Computed values

Compound & Case & Theory & Remark & Average absolute value of e²qQ/h (C_Q) for ⁷¹Ga at 13 such sites occupied by gallium [MHz] & Minimum absolute ⁷¹Ga quadrupolar coupling constant C_Q among 13 sites where that atom is Ga [MHz] & Largest magnitude of the ⁷¹Ga quadrupole coupling constant C_Q over 13 sites where the metal is Ga [MHz] & 1σ width of the distribution of ⁷¹Ga quadrupolar coupling magnitudes C_Q over 13 sites where that atom is gallium [MHz] & Size of the quadrupole coupling C_Q of ⁷¹Ga (mean over the 9 sites where it's bonded to 3 O and 1 H) [MHz] & Size of the quadrupole coupling C_Q of ⁷¹Ga (mean over the 3 sites where it's bonded to 4 O and 1 H) [MHz] \\
\hline
amorphous InGaZnO$_{4}$ quenched at 270 K/ps & nearest metal to an H on metal at an O vacancy holding one H (charge -1; with two electrons trapped on metals) & HSE06 on r2SCAN geometries & such values missed their lab check; a learned potential made the glass; most sites may ionize in a larger cell; some sites aren't minima in HSE06; some sites include a lasting rearrangement of the glass; most sites are probably less stable than at charge +1 & 22.5 & 7.9 & 39.9 & 8.0 & 24.4 & 18.6 \\